Calculated properties

| compound | space group | functional | remark | E_f [eV/atom] | experiment |
|---|---|---|---|---|---|
| Ba2GaZn3 | Pmm2, orthorhombic | PBEsol | - | -0.22 | - |
| CdP2 | Pna21 | LDA | - | -0.11 | - |
| AgNPdSr2 | P4/mmm, tetragonal | PET-OMAD-S (machine-learned potential) | - | -0.42 | - |
| AlCTa2 | R-3m, rhombohedral | r2SCAN+D3(BJ) | - | -0.48 | - |
| Ni2AgAu | P2/m | HSE06 | doubtful: the cell isn't fully relaxed | 0.01 | - |
| ordered In0.25Al0.75P0.5Sb0.5 | C2, monoclinic | HSE06 | doubtful: it includes the strain energy of another functional's geometry | -0.41 | - |
| Cd3STe2 | P63mc | r²SCAN | - | -0.61 | - |
| Cu3Ti | Fm-3m, cubic | MS2 | doubtful: it includes the strain energy of another functional's geometry | -0.09 | - |
| AlCLuO | R-3m, rhombohedral | PBEsol | - | -1.71 | - |
| Ba3SrGe2S8 | Pm | PBEsol | - | -1.52 | - |
| CoSi2 | I4/mcm | r2SCAN+rVV10 | - | -0.24 | CoSi2 (Fm-3m): formation enthalpy = -24.6 kcal/mol, or -0.356 eV/atom (298 K) |
| Co5IrTi2 | Amm2, orthorhombic | rMS-RPBEl | - | -0.30 | - |